RbAmO2 (R-3m) was studied in r2SCAN, where its electrons per atom (filled shells, O 2p) equals 4.9 and its band centre from the valence band top (filled shells, O 2p) equals -4.08 eV.

Within r2SCAN+rVV10, C8H12F6N3P (P-1, #2) is found to have an electrons per atom (filled shells, N 2p) of 3.2, a band centre from the valence band top (filled shells, N 2p) of -4.01 eV, an electrons per atom (filled shells, F 2p) of 5.6 and a band centre from the valence band top (filled shells, F 2p) of -4.29 eV.

Ag3Sc(PO4)2 (C2/m, #12) was studied in r2SCAN, where its electrons per atom (filled shells, Ag 4d) equals 9.9, its band centre from the valence band top (filled shells, Ag 4d) equals -1.93 eV, its electrons per atom (filled shells, Sc 3d) equals 1.1, its band centre from the valence band top (filled shells, Sc 3d) equals -4.39 eV, its electrons per atom (filled shells, P 3p) equals 1.1 and its band centre from the valence band top (filled shells, P 3p) equals -6.00 eV.

Ca2Ir2InSn3 (Cm, #8) was studied in r2SCAN, where its electrons per atom (filled shells, Sn 5s) equals 1.5, its band centre from the Fermi level (filled shells, Sn 5s) equals -7.73 eV, its electrons per atom (filled shells, Sn 5p) equals 2.9 and its band centre from the Fermi level (filled shells, Sn 5p) equals -3.23 eV.

Within r2SCAN, YbPd2SiP (I4mm, #107) is found to have an electrons per atom (filled shells, Yb 5d) of 1.9, an electrons per atom (filled shells, Yb 4f) of 13.7, a band centre from the Fermi level (filled shells, Yb 4f) of -0.33 eV, an electrons per atom (filled shells, Pd 4d) of 9.2, a band centre from the Fermi level (filled shells, Pd 4d) of -3.82 eV and an electrons per atom (filled shells, Si 3p) of 2.7.

Within r2SCAN, Sr4Al6O12Te (I-43m, #217) is found to have an electrons per atom (filled shells, Al 3p) of 0.7, a band centre from the valence band top (filled shells, Al 3p) of -4.02 eV, an electrons per atom (filled shells, O 2p) of 5.3, a band centre from the valence band top (filled shells, O 2p) of -3.11 eV, an electrons per atom (filled shells, Te 5s) of 1.9 and a band centre from the valence band top (filled shells, Te 5s) of -8.56 eV.

Within r2SCAN, Ti3Ir3Al2 (R3m) is found to have an electrons per atom (filled shells, Ti 3d) of 2.9, a band centre from the valence band top (filled shells, Ti 3d) of -2.52 eV, an electrons per atom (filled shells, Ir 5d) of 8.0, a band centre from the valence band top (filled shells, Ir 5d) of -3.80 eV, an electrons per atom (filled shells, Al 3p) of 2.4 and a band centre from the valence band top (filled shells, Al 3p) of -4.15 eV.

HfRh4Zn3 (R-3m, #166) was studied in r2SCAN, where its electrons per atom (filled shells, Hf 5d) equals 3.0, its band centre from the Fermi level (filled shells, Hf 5d) equals -3.22 eV, its electrons per atom (filled shells, Rh 4d) equals 8.6, its band centre from the Fermi level (filled shells, Rh 4d) equals -2.36 eV, its electrons per atom (filled shells, Zn 3d) equals 10 and its band centre from the Fermi level (filled shells, Zn 3d) equals -6.92 eV.

Sc8FeCo2 (C2/m, #12) was studied in r2SCAN, where its electrons per atom (filled shells, Sc 3d) equals 1.9, its band centre from the Fermi level (filled shells, Sc 3d) equals -1.28 eV, its electrons per atom (filled shells, Fe 3d) equals 7.0, its band centre from the Fermi level (filled shells, Fe 3d) equals -1.30 eV, its electrons per atom (filled shells, Co 3d) equals 8.0 and its band centre from the Fermi level (filled shells, Co 3d) equals -1.54 eV.

Within r2SCAN+rVV10, Tl2BiSbS4 (Imma, #74) is found to have an electrons per atom (filled shells, Tl 6s) of 1.9, a band centre from the Fermi level (filled shells, Tl 6s) of -4.89 eV, an electrons per atom (filled shells, Tl 6p) of 1.0, an electrons per atom (filled shells, Bi 6s) of 2.0, a band centre from the Fermi level (filled shells, Bi 6s) of -10.77 eV and an electrons per atom (filled shells, Bi 6p) of 2.2.

Na5Co2S4Br (I4mm, #107) was studied in r2SCAN, where its electrons per atom (filled shells, Co 3d) equals 7.4, its band centre from the valence band top (filled shells, Co 3d) equals -2.26 eV, its electrons per atom (filled shells, S 3p) equals 5.2, its band centre from the valence band top (filled shells, S 3p) equals -2.72 eV, its electrons per atom (filled shells, Br 4p) equals 5.7 and its band centre from the valence band top (filled shells, Br 4p) equals -3.39 eV.

MgCo6SbAs3 (P-6m2) was studied in r2SCAN, where its electrons per atom (filled shells, As 4s) equals 1.7, its band centre from the Fermi level (filled shells, As 4s) equals -12.10 eV, its electrons per atom (filled shells, As 4p) equals 3.9 and its band centre from the Fermi level (filled shells, As 4p) equals -4.54 eV.

K4SnAs2F14 (P-1, #2) was studied in r2SCAN, where its electrons per atom (filled shells, As 4s) equals 1.6, its band centre from the valence band top (filled shells, As 4s) equals -6.24 eV, its electrons per atom (filled shells, As 4p) equals 1.3, its band centre from the valence band top (filled shells, As 4p) equals -3.87 eV, its electrons per atom (filled shells, F 2p) equals 5.6 and its band centre from the valence band top (filled shells, F 2p) equals -2.77 eV.

Within r2SCAN, MgAg2Ge (P4/mmm) is found to have an electrons per atom (filled shells, Ag 4d) of 9.8, a band centre from the Fermi level (filled shells, Ag 4d) of -5.26 eV, an electrons per atom (filled shells, Ge 4s) of 1.8, a band centre from the Fermi level (filled shells, Ge 4s) of -8.34 eV, an electrons per atom (filled shells, Ge 4p) of 3.6 and a band centre from the Fermi level (filled shells, Ge 4p) of -3.04 eV.

Within r2SCAN, ScPt2Ga2 (P21/m, #11) is found to have an electrons per atom (filled shells, Sc 3d) of 1.7, a band centre from the Fermi level (filled shells, Sc 3d) of -2.62 eV, an electrons per atom (filled shells, Pt 5d) of 9.0, a band centre from the Fermi level (filled shells, Pt 5d) of -3.80 eV, an electrons per atom (filled shells, Ga 4s) of 1.2 and a band centre from the Fermi level (filled shells, Ga 4s) of -7.07 eV.

Within r2SCAN, Ti6CuP2 (P-62m) is found to have an electrons per atom (filled shells, Ti 3d) of 3.0, a band centre from the Fermi level (filled shells, Ti 3d) of -1.51 eV, an electrons per atom (filled shells, Cu 3d) of 9.5, a band centre from the Fermi level (filled shells, Cu 3d) of -4.13 eV, an electrons per atom (filled shells, P 3p) of 3.9 and a band centre from the Fermi level (filled shells, P 3p) of -4.13 eV.

Within r2SCAN, Sr3Fe2Cu2As4 (P2/c, #13) is found to have an electrons per atom (filled shells, Fe 3d) of 6.6, a band centre from the Fermi level (filled shells, Fe 3d) of -3.28 eV, an electrons per atom (filled shells, Cu 3d) of 9.8, a band centre from the Fermi level (filled shells, Cu 3d) of -3.17 eV, an electrons per atom (filled shells, As 4s) of 1.7 and a band centre from the Fermi level (filled shells, As 4s) of -11.17 eV.

Within r2SCAN+rVV10, KMnSb (P4/nmm, #129) is found to have an electrons per atom (filled shells, Sb 5p) of 4.6 and a band centre from the valence band top (filled shells, Sb 5p) of -1.94 eV.

Y2Cu3Ga4Al (P-4m2, #115) was studied in r2SCAN, where its electrons per atom (filled shells, Y 4d) equals 2.1, its band centre from the Fermi level (filled shells, Y 4d) equals -2.34 eV, its electrons per atom (filled shells, Cu 3d) equals 9.7, its band centre from the Fermi level (filled shells, Cu 3d) equals -3.49 eV, its electrons per atom (filled shells, Ga 4s) equals 1.1 and its band centre from the Fermi level (filled shells, Ga 4s) equals -6.82 eV.

Within r2SCAN, NaGe6As6 (C2/m) is found to have an electrons per atom (filled shells, Ge 4s) of 1.4, a band centre from the Fermi level (filled shells, Ge 4s) of -9.99 eV, an electrons per atom (filled shells, Ge 4p) of 2.5, an electrons per atom (filled shells, As 4s) of 1.7, a band centre from the Fermi level (filled shells, As 4s) of -11.78 eV and an electrons per atom (filled shells, As 4p) of 3.5.

Within r2SCAN+U+rVV10, WHCl6 (P-1, #2) is found to have an electrons per atom (filled shells, W 5d) of 4.1, an electrons per atom (filled shells, H 1s) of 0.5, a band centre from the valence band top (filled shells, H 1s) of -6.69 eV, an electrons per atom (filled shells, Cl 3p) of 5.3 and a band centre from the valence band top (filled shells, Cl 3p) of -2.69 eV.

Ce2ZrTiN5 (Cmc21, #36) was studied in r2SCAN, where its electrons per atom (filled shells, Ce 5d) equals 1.5, its band centre from the Fermi level (filled shells, Ce 5d) equals -3.54 eV, its electrons per atom (filled shells, Ce 4f) equals 1.0, its band centre from the Fermi level (filled shells, Ce 4f) equals -1.33 eV, its electrons per atom (filled shells, Zr 4d) equals 2.0 and its band centre from the Fermi level (filled shells, Zr 4d) equals -3.77 eV.

Within r2SCAN, Ca6In5Bi (Cmmm) is found to have an electrons per atom (filled shells, In 5s) of 1.6, a band centre from the Fermi level (filled shells, In 5s) of -5.33 eV, an electrons per atom (filled shells, In 5p) of 2.7, a band centre from the Fermi level (filled shells, In 5p) of -1.67 eV, an electrons per atom (filled shells, Bi 6s) of 1.8 and a band centre from the Fermi level (filled shells, Bi 6s) of -11.05 eV.

Within r2SCAN, CaAg2F5 (Pbcn) is found to have an electrons per atom (filled shells, Ag 4d) of 9.6, a band centre from the Fermi level (filled shells, Ag 4d) of -2.00 eV, an electrons per atom (filled shells, F 2p) of 5.7 and a band centre from the Fermi level (filled shells, F 2p) of -3.47 eV.

Ca2MnPd3Ge4 (P-4m2, #115) was studied in r2SCAN, where its electrons per atom (filled shells, Mn 3d) equals 5.6, its band centre from the Fermi level (filled shells, Mn 3d) equals -3.03 eV, its electrons per atom (filled shells, Pd 4d) equals 9.3, its band centre from the Fermi level (filled shells, Pd 4d) equals -3.66 eV, its electrons per atom (filled shells, Ge 4s) equals 1.5 and its band centre from the Fermi level (filled shells, Ge 4s) equals -8.68 eV.

V2P5 (Pnma, #62) was studied in r2SCAN, where its electrons per atom (filled shells, V 3d) equals 4.1, its band centre from the Fermi level (filled shells, V 3d) equals -2.63 eV, its electrons per atom (filled shells, P 3p) equals 3.4 and its band centre from the Fermi level (filled shells, P 3p) equals -4.88 eV.

HfBi (Pmmn, #59) was studied in r2SCAN+rVV10, where its electrons per atom (filled shells, Hf 5d) equals 3.0, its band centre from the Fermi level (filled shells, Hf 5d) equals -1.77 eV, its electrons per atom (filled shells, Bi 6s) equals 1.8, its band centre from the Fermi level (filled shells, Bi 6s) equals -10.83 eV, its electrons per atom (filled shells, Bi 6p) equals 3.4 and its band centre from the Fermi level (filled shells, Bi 6p) equals -2.65 eV.

Within r2SCAN, YTaNi2Sn2 (Pmn21, #31) is found to have an electrons per atom (filled shells, Sn 5s) of 1.3, a band centre from the valence band top (filled shells, Sn 5s) of -7.71 eV, an electrons per atom (filled shells, Sn 5p) of 3.1 and a band centre from the valence band top (filled shells, Sn 5p) of -2.57 eV.

Rb5CuO2Te (P4/mmm) was studied in r2SCAN+rVV10, where its electrons per atom (filled shells, Rb 4p) equals 6.0, its band centre from the valence band top (filled shells, Rb 4p) equals -11.80 eV, its electrons per atom (filled shells, Cu 3d) equals 9.5, its band centre from the valence band top (filled shells, Cu 3d) equals -1.94 eV, its electrons per atom (filled shells, O 2p) equals 5.3 and its band centre from the valence band top (filled shells, O 2p) equals -2.19 eV.

C11H10O3 (P21, #4) was studied in r2SCAN+rVV10, where its electrons per atom (filled shells, C 2p) equals 2.7, its band centre from the valence band top (filled shells, C 2p) equals -4.86 eV, its electrons per atom (filled shells, H 1s) equals 0.7, its band centre from the valence band top (filled shells, H 1s) equals -5.54 eV, its electrons per atom (filled shells, O 2p) equals 4.4 and its band centre from the valence band top (filled shells, O 2p) equals -3.95 eV.

Within r2SCAN, Zr6RhGe2 (P-62m, #189) is found to have an electrons per atom (filled shells, Zr 4d) of 3.0, a band centre from the Fermi level (filled shells, Zr 4d) of -1.63 eV, an electrons per atom (filled shells, Rh 4d) of 8.2, a band centre from the Fermi level (filled shells, Rh 4d) of -3.32 eV, an electrons per atom (filled shells, Ge 4s) of 1.4 and a band centre from the Fermi level (filled shells, Ge 4s) of -8.70 eV.

V8GaC4 (C2/m) was studied in r2SCAN, where its electrons per atom (filled shells, C 2p) equals 3.3 and its band centre from the Fermi level (filled shells, C 2p) equals -4.57 eV.